Calculated properties

r2SCAN+rVV10 gives a supported Ir4 cluster on CH₃-modified SiO₂(101) (α-cristobalite phase, Si-CH₃ density 4.9 nm⁻²) (unreacted adsorbed state) (remark: this method missed its lab check; rests on an intact structure that is metastable against reacting with the surface) an energy of the heaped or upright form less the flat-lying form of -1.59 eV.